Calculated properties

- intermetallic PaCo$_{2}$Ga(1 0 0) surface [Fm-3m]: DFT (r2SCAN) γ$_{surf}$ 1.3 J/m2
- strontium tungstate [P2$_{1}$/c]: r2SCAN+rVV10 magnetization M 0.0 μB per atom